{"compound": "C interstitial near the nitrided SiO2/4H-SiC interface on the polar (0001) and (000-1) faces", "system": "5.6 Å into the amorphous SiO2 from interface 2, the C face, (000-1), of 4H-SiC against nitrided SiO2, bonded to 2 O + 1 Si at charge +2, bonded to 1 O + 2 Si at charge -2", "method": "HSE06", "remark": "one site in one model; a metastable level; includes a wider rearrangement of the stack; this method missed its lab check", "+1/0 trap level above the valence band edge of 4H-SiC [eV]": 0.68, "thermodynamic charge-transition level ε(+1/0) below the conduction-band minimum of 4H-SiC [eV]": 2.45, "+1/0 trap level above the valence band edge of amorphous SiO2 [eV]": 3.00, "(+1/0) charge transition level below the CBM of amorphous SiO2 [eV]": 4.47}